Calculated properties

compound, symmetry, method, formation enthalpy [eV/atom]
trigonal Ti3C2N, P-3m1, r2SCAN, -1.34
monoclinic ordered Cd0.5Zn0.5I2, Pm, r2SCAN+rVV10, -0.64